DFT results

1. a-InZnO (In:Zn = 5:1), In atom (bonded to 5 O; 2.82 Å from the defect) at interstitial H (charge +1; as a hydroxyl; nearest metals In at 2.6 Å, In at 2.6 Å, In at 2.6 Å, In at 2.8 Å and In at 3.4 Å): r²SCAN (remark: such values missed their lab check, which had only other elements; a learned potential made the glass) quadrupole coupling C_Q of ¹¹⁵In 227 MHz, field-gradient asymmetry η 0.39
2. a-InGaO (In:Ga = 3:1), In atom (bonded to 6 O at 2.14 to 2.27 Å), defect-free, quenched sample 5: r2SCAN with semicore states (remark: such values missed their lab check, which had only other elements; a learned potential made the glass) quadrupole coupling C_Q of ¹¹⁵In 151 MHz
3. amorphous In-Ga-Zn-O (In:Ga:Zn = 2:3:1), In atom (with a share of the trapped electrons; neighbours O at 2.12, 2.18, 2.25 and 2.54 Å; nearest metal Zn at 3.33 Å; 2.82 Å from the defect) at interstitial H (charge -1; as a hydroxyl; nearest metals Ga at 2.3 Å, In at 2.7 Å, In at 2.8 Å, In at 3.1 Å and Ga at 3.2 Å): HSE06 on r2SCAN geometries (remark: such values missed their lab check, which had only other elements; a learned potential made the glass; it may ionize in a larger cell; metals trap two of the electrons, and in HSE06 such forms are almost never as stable as charge +1; the sign means little, as η is near 1) quadrupole coupling C_Q of ¹¹⁵In 222 MHz, field-gradient asymmetry η 0.97
4. amorphous In-Ga-Zn oxide (In:Ga:Zn = 3:2:1), In atom (with a share of the trapped electrons; neighbours O at 2.09, 2.13 and 2.20 Å; nearest metal In at 2.93 Å; 4.35 Å from the defect) at an O vacancy holding one H (charge -1; as H on metal; the missing O was bonded to 2 In and 1 Ga; nearest metals Ga at 1.9 Å, In at 2.3 Å, In at 2.3 Å, In at 3.3 Å and In at 3.5 Å): HSE06 on r2SCAN geometries (remark: such values missed their lab check, which had only other elements; a learned potential made the glass; it may ionize in a larger cell; metals trap two of the electrons, and in HSE06 such forms are almost never as stable as charge +1) quadrupole coupling C_Q of ¹¹⁵In -372 MHz, field-gradient asymmetry η 0.48
5. a-InGaO (In:Ga = 2:1), In atom (bonded to 6 O at 2.11 to 2.31 Å), defect-free, quenched sample 5: LAK on r2SCAN geometries (remark: such values missed their lab check, which had only other elements; a learned potential made the glass) quadrupole coupling C_Q of ¹¹⁵In 167 MHz
6. amorphous In-Ga-Zn-O (In:Ga:Zn = 3:1:1), In atom (bonded to 5 O and 1 H; to 5 O without the defect; 1.93 Å from the defect) at interstitial H (charge -1; as H on metal; nearest metals In at 1.9 Å, In at 1.9 Å, Ga at 3.2 Å, Ga at 3.3 Å and Ga at 3.3 Å): HSE06 on r2SCAN geometries (remark: such values missed their lab check, which had only other elements; a learned potential made the glass; usually not the lowest form at this charge) quadrupole coupling C_Q of ¹¹⁵In -169 MHz
7. a-InZnO (In:Zn = 2:1), In atom (bonded to 6 O; 3.32 Å from the defect) at interstitial H (charge -1; as H on metal; nearest metals Zn at 2.0 Å, In at 2.0 Å, Zn at 2.0 Å, Zn at 2.3 Å and Zn at 3.1 Å): r²SCAN (remark: such values missed their lab check, which had only other elements; a learned potential made the glass; it may ionize in a larger cell; usually not the lowest form at this charge) quadrupole coupling C_Q of ¹¹⁵In -104 MHz, field-gradient asymmetry η 0.68
8. a-InGaO (In:Ga = 1:1), In atom (bonded to 6 O; to 5 O without the defect; 3.65 Å from the defect) at an O vacancy with one H 2.1 Å away (charge -1; as H on metal; the missing O was bonded to 3 Ga; the metals nearest to the vacant site are Ga at 1.7 Å, In at 1.7 Å, Ga at 2.7 Å, Ga at 3.3 Å and Ga at 3.4 Å): LAK on r2SCAN geometries (remark: such values missed their lab check, which had only other elements; a learned potential made the glass; metals trap two of the electrons, and in HSE06 such forms are almost never as stable as charge +1; includes a lasting rearrangement of the glass) quadrupole coupling C_Q of ¹¹⁵In 154 MHz
9. amorphous In-Ga-Zn-O (In:Ga:Zn = 10:1:1), In atom (bonded to 5 O at 2.10 to 2.24 Å), defect-free, quenched sample 7: LAK on r2SCAN geometries (remark: such values missed their lab check, which had only other elements; a learned potential made the glass; the sign means little, as η is near 1) quadrupole coupling C_Q of ¹¹⁵In 185 MHz
10. amorphous In₂O₃ (a-In₂O₃), In atom (bonded to 6 O; 3.75 Å from the defect) at interstitial H (charge -1; as H on metal; nearest metals In at 1.9 Å, In at 2.7 Å, In at 2.9 Å, In at 3.1 Å and In at 3.2 Å): HSE06 on r2SCAN geometries (remark: such values missed their lab check, which had only other elements; a learned potential made the glass; usually not the lowest form at this charge) quadrupole coupling C_Q of ¹¹⁵In 133 MHz